First-principles data

With PBEsol, we obtain for Sr4RhSbO8 [C2/m] (+0.75% uniaxial strain along [010]) a longest center-to-vertex distance in the Sb coordination polyhedron of 2.016 angstrom and an average transverse strain of -0.150 %. Calculations on MoSb2 [Pnnm] (+1.6% biaxial strain in the (001) plane) with PBEsol yield a longest center-to-vertex distance in the Sb coordination polyhedron of 3.016 angstrom and a strain perpendicular to the (001) plane of -4.778 %. With PBEsol, we obtain for Ag3Sb [Pmmn] (biaxial ε∥ = +2%, (010) plane) a longest center-to-vertex distance in the Sb coordination polyhedron of 3.088 angstrom and a strain perpendicular to the (010) plane of -2.033 %. Calculations on InGaPSb [Pm] (-1.5% axial strain in the [100] direction) with PBEsol yield a longest center-to-vertex distance in the Sb coordination polyhedron of 2.761 angstrom. Calculations on Ga3Al2AsSb4 [Imm2] with PBEsol yield a longest center-to-vertex distance in the Sb coordination polyhedron of 2.655 angstrom. Calculations on YScSb4 [Amm2] with PBE yield a longest center-to-vertex distance in the Sb coordination polyhedron of 3.790 angstrom. With PBE, we obtain for Sn5SbAs6 [Cm] (biaxial ε∥ = +1%, (100) plane) a longest center-to-vertex distance in the Sb coordination polyhedron of 2.789 angstrom and a strain perpendicular to the (100) plane of -0.918 %. Calculations on InGa3Sb4 [Pm] (-4.5% axial strain in the [001] direction) with PBE yield a longest center-to-vertex distance in the Sb coordination polyhedron of 2.845 angstrom and an average transverse strain of 1.157 %. Calculations on In2GaAsSb2 [Imm2] (+1.5% axial strain in the [010] direction) with PBE yield a longest center-to-vertex distance in the Sb coordination polyhedron of 2.886 angstrom and an average transverse strain of -0.377 %. Calculations on AuSn8Sb [C222] with r2SCAN yield a longest center-to-vertex distance in the Sb coordination polyhedron of 3.187 angstrom. Calculations on TlIn3SbBi3 [Amm2] with PBE yield a longest center-to-vertex distance in the Sb coordination polyhedron of 3.958 angstrom. Calculations on Ga4Al2Sb2PN3 [Pm] (+0.8% axial strain in the [001] direction) with PBEsol yield a longest center-to-vertex distance in the Sb coordination polyhedron of 2.764 angstrom and an average transverse strain of -0.226 %. Calculations on Ni2InSb [Pmn21] with PBE yield a longest center-to-vertex distance in the Sb coordination polyhedron of 2.624 angstrom. Calculations on OsCoSb4 [P2/m] (biaxial ε∥ = -1%, (001) plane) with LDA yield a longest center-to-vertex distance in the Sb coordination polyhedron of 2.881 angstrom and a strain perpendicular to the (001) plane of 0.448 %. With PBE, we obtain for CdSb [Pbca] (-2% biaxial strain in the (010) plane) a longest center-to-vertex distance in the Sb coordination polyhedron of 3.132 angstrom and a strain perpendicular to the (010) plane of 1.943 %. Calculations on Ga5AsSb4 [Imm2] (-0.75% axial strain in the [100] direction) with PBE yield a longest center-to-vertex distance in the Sb coordination polyhedron of 2.694 angstrom and an average transverse strain of 0.169 %. Calculations on InAlAsSb [Pmm2] with PBE yield a longest center-to-vertex distance in the Sb coordination polyhedron of 2.815 angstrom. Calculations on Au4SnSb [R3] with r2SCAN (remark: doubtful) yield a longest center-to-vertex distance in the Sb coordination polyhedron of 3.607 angstrom. Calculations on Fe2GaSb [P21] (biaxial ε∥ = -0.8%, (001) plane) with PBE yield a longest center-to-vertex distance in the Sb coordination polyhedron of 3.115 angstrom and a strain perpendicular to the (001) plane of 0.699 %. Calculations on Ga2Al4As3Sb3 [Cm] (biaxial ε∥ = -1.5%, (100) plane) with PBEsol yield a longest center-to-vertex distance in the Sb coordination polyhedron of 2.653 angstrom and a strain perpendicular to the (100) plane of 1.463 %. With PBEsol, we obtain for InGa2Sb3 [Imm2] (+1% biaxial strain in the (001) plane) a longest center-to-vertex distance in the Sb coordination polyhedron of 2.829 angstrom and a strain perpendicular to the (001) plane of -1.034 %. Calculations on Sb4SeTe5 [P1] (biaxial ε∥ = +3%, (100) plane) with r2SCAN+D3(BJ) yield a longest center-to-vertex distance in the Sb coordination polyhedron of 3.299 angstrom and a strain perpendicular to the (100) plane of -1.339 %. With PBEsol, we obtain for InB2N2Sb [Cm] (pressure: 6 GPa) a longest center-to-vertex distance in the Sb coordination polyhedron of 2.257 angstrom and a dilatation ΔV/V of -13.96 %. With PBEsol, we obtain for Sb2S [Cmce] (pressure: 4 GPa) a longest center-to-vertex distance in the Sb coordination polyhedron of 3.135 angstrom and a dilatation ΔV/V of -7.202 %. Calculations on LaTi2SbO6 [Cm] (pressure: 16 GPa) with PBEsol yield a longest center-to-vertex distance in the Sb coordination polyhedron of 2.291 angstrom and a dilatation ΔV/V of -9.324 %. With r2SCAN, we obtain for NbSb2 [C2/m] (biaxial ε∥ = +1.6%, (010) plane) a longest center-to-vertex distance in the Sb coordination polyhedron of 3.068 angstrom and a strain perpendicular to the (010) plane of -1.148 %. With PBE, we obtain for Ta3SbO10 [Pm] (+1.5% axial strain in the [010] direction) a longest center-to-vertex distance in the Sb coordination polyhedron of 2.159 angstrom and an average transverse strain of -0.077 %. Calculations on In4Al2P5Sb [Pm] (-1.5% axial strain in the [001] direction) with PBEsol yield a longest center-to-vertex distance in the Sb coordination polyhedron of 2.754 angstrom and an average transverse strain of 0.354 %. Calculations on VSbO5 [Amm2] (+2.25% shear strain between [001] and [010]) with LDA yield a longest center-to-vertex distance in the Sb coordination polyhedron of 2.048 angstrom. Calculations on GeBiSbTe4 [C2/m] (biaxial ε∥ = -2.4%, (001) plane) with PBEsol yield a longest center-to-vertex distance in the Sb coordination polyhedron of 3.205 angstrom and a strain perpendicular to the (001) plane of 3.395 %. Calculations on In4SbBi3 [Amm2] (+0.8% axial strain in the [010] direction) with PBEsol yield a longest center-to-vertex distance in the Sb coordination polyhedron of 3.049 angstrom and an average transverse strain of -0.355 %. With PBE, we obtain for AuAg8In2Sb [Amm2] (biaxial ε∥ = -1.6%, (001) plane) a longest center-to-vertex distance in the Sb coordination polyhedron of 3.341 angstrom and a strain perpendicular to the (001) plane of 2.053 %.